DFT results

compound  space group  system  functional  remark  surface energy γ [J/m²]
orthorhombic BTaW2 (130) surface  Cmcm, #63  -  r2SCAN  -  3.39
Sc3PS3  Pm-3m  (310) surface  r²SCAN+rVV10  -  0.99
rhombohedral H4Mg3O (01-15) surface  R-3m, #166  -  r²SCAN+rVV10  -  0.75
rhombohedral Hf3N16Sc8Ti4Zn (10-14) surface  R3m, #160  -  r2SCAN  -  1.40
Sn4O3S  R3  (10-11) surface  r²SCAN+rVV10  may be polar  0.46
trigonal Ba2Pd (10-13) surface  P-3m1, #164  -  r2SCAN  perhaps lowered by a distortion  0.35
Sr2Mn2OSe2F2  I4/mmm  (118) surface  r2SCAN  -  0.68
LiCa5BiS2F10  I4mm  (105) surface  r²SCAN+rVV10  -  0.64
ScV4C4H  I4/m  (310) surface  r2SCAN  -  1.62
triclinic Cu2HfZr (001) surface  P1, #1  -  r2SCAN  -  1.77
Ba2LaAs2I  P-3m1  (0001) surface  r2SCAN  may be polar  0.66
BaBi3O4SeI  C2/m  (001) surface  r2SCAN  -  0.25
TlIn3P4  P-43m  (331) surface  r²SCAN+rVV10  may be polar  0.89
cubic NbRhTa2 (110) surface  Fm-3m, #225  -  r2SCAN  -  2.59
AgInGeTe4  I-4  (101) surface  r2SCAN  may be polar  0.35
monoclinic Ca2F2O2 (111) surface  C2/m, #12  -  r²SCAN+rVV10  -  0.51
hexagonal BeLiSb (21-30) surface  P6_3mc, #186  -  r²SCAN+rVV10  -  0.85
cubic O6Ra2TiZr (211) surface  Fm-3m, #225  -  r2SCAN  -  1.03
Cs2RbTa3O6(BO3)2  Amm2  (010) surface  r2SCAN  -  0.89
tetragonal KO3Te (103) surface  I4, #79  -  r2SCAN  perhaps lowered by a distortion  0.38
monoclinic BiGeLa4Pb2Sr (001) surface  C2/m, #12  -  r2SCAN  -  0.78
monoclinic Ge3O8Si (201) surface  C2/m, #12  -  r2SCAN  -  1.19
tetragonal B2Ta2W (221) surface  P4/mbm, #127  -  r2SCAN  -  3.74
orthorhombic IrMnSn (010) surface  Cmcm, #63  -  r2SCAN  -  1.48
tetragonal gallium sesquitelluride (112) surface  I-42d, #122  -  r²SCAN+rVV10  -  0.42
monoclinic NiP4Pt (010) surface  P2_1/c, #14  NM calculation  r2SCAN  -  1.35
orthorhombic BeLa2O4 (011) surface  Pnma, #62  -  r2SCAN  -  0.71
tetragonal Ba4O4Sr (100) surface  I4/m, #87  -  r2SCAN  -  0.28
orthorhombic Ir3O8Rh (100) surface  Cmmm, #65  -  r2SCAN  -  1.60
tetragonal SrTiO3  I4/mcm  (310) surface  r²SCAN+rVV10  -  1.48
monoclinic AsSbTe3 (40-1) surface  C2/m, #12  -  r²SCAN+rVV10  -  0.30
orthorhombic Al3CN3Si (120) surface  Pmn2_1, #31  -  r2SCAN  -  2.13